| Compound | Symmetry | Case | Theory | Result |
|---|---|---|---|---|
| SiTe3 | P4/mmm | - | r²SCAN | calculated band gap 0.00 eV |
| rhombohedral COS | R3m | pressurized to 2 GPa | rVV10 | calculated smallest direct gap 4.292 eV |
| tetragonal PbIr2B2 | I4/mmm | - | PET-OMAD-S (machine-learned potential) | G_H 16.92 GPa; aggregate Young's modulus Y (VRH) 49.00 GPa; elastic constant C11 224.6 GPa; elastic constant C12 143.3 GPa; elastic constant C13 110.7 GPa; elastic constant C33 236.1 GPa |
| tetragonal Ni8Fe8Cr6As7 | I-42m | - | PBE | average volume per atom 12.6 A^3/atom |
| monoclinic ZnHgMg2S4 | Cm | - | MACE-MPA-0 (machine-learned potential) | ΔH_f -0.94 eV per atom |
| orthorhombic NiLaLi2 | Cmcm | in the unit cell of Mg2LaNi | PBEsol | DOS within ~0.2 eV of E_F 0.838 states/eV per atom |
| triclinic Mn2Cd2SSe3 | P1 | - | CAM-B3LYP | maximum atom-resolved spin moment 4.479 μB |
| orthorhombic GaNiTa | Cmcm | - | MACE-MPA-0 (machine-learned potential) | average volume per atom 14.5 A^3/atom |
| hexagonal GaAlMg4O7 | P63/mmc | - | PBEsol | average electron effective mass 0.35 m₀ |
| monoclinic C6H14O5 | C2 | pressurized to 3 GPa | HSE06+D3 | average volume per atom 6.7 A^3/atom |
| orthorhombic ZnSc3O | Cmcm | - | PBEsol | calculated band gap 0.00 eV |
| hexagonal Sn3Ag2CuY3 | P-62m | - | PBEsol | ΔH_f -0.57 eV per atom |